Simulation summary

CCCHCC(ads) → CHCC(ads) + C2(ads) on Al-terminated theta-CuAl2(001) was studied in rev-vdW-DF2 (remark: not checked against measurements; the surface itself rearranges), where its energy of reaction with all species adsorbed separately equals 0.00 eV. Within ωB97M-V//r2SCAN+rVV10, the reaction [C4H8O]H* + Hf(NMe2)4 → [C4H8O]Hf(NMe2)3* + HNMe2 (Hf(NMe2)4 = tetrakis(dimethylamido)hafnium) at a full inhibitor layer of butanal (bound by butanal + H* → C4H9O*; 3.0 per nm²), less one molecule per cell, on hydroxylated m-ZrO2(-111) with 4.5 × 10¹⁴ bridging OH/cm² (1.33 nm² cell) (remark: not checked against measurements; the separated products may be too high) is found to have a reaction energy between isolated reactants and isolated products of -1.29 eV. Within RPBE//rev-vdW-DF2, SiF3* dissociation to SiF2* + F* at the (211) surface of rhodium (remark: not checked against measurements) is found to have an energy of reaction with all species adsorbed separately of 0.48 eV. Within r2SCAN+rVV10//rev-vdW-DF2, the reaction SiSiSi* → Si2* + Si* on Mo(110) (remark: not checked against measurements) is found to have an energy of reaction with all species adsorbed separately of -0.20 eV.